{"compound": "La₃Sn₇–CdTe (001) interface", "method": "DFT (r2SCAN)", "interface energy per unit area [J m⁻²]": -0.55}